Calculated properties

compound	space group	case	method	remark	result
SrRu₂O₆	P3̄1m	-	HSE	doubtful: the run may have ended in a false, metastable or unconverged electronic or spin state	calculated HOMO-LUMO energy gap ΔEHL 0.182 eV
(010)-oriented CoNi₂Te₂ surface	Ibam	5.2 Å film	HSE	-	work function Φ 4.66 eV
Fe₂Co₂PtNi	P3m1	Pt_Ni×, 36-atom cell, from the pure elements	r2SCAN+rVV10	-	defect formation enthalpy ΔHf -0.01 eV
YInIr2O7	Imma	-	GGA-PBEsol	-	average volume per atom 11.5 Å³ per atom